Ca2IrCuC (space group P4/mmm)
functional: HSEsol
remark: without LO-TO splitting
highest Γ-point phonon frequency: 833 cm-1

CsBrF2 (space group R-3m), -1.5% (0001) biaxial strain
functional: MACE-MPA-0 (machine-learned potential)
strain energy: 0.561 meV per atom
average in-plane stress (σxx + σyy)/2 (tensile > 0): -0.267 GPa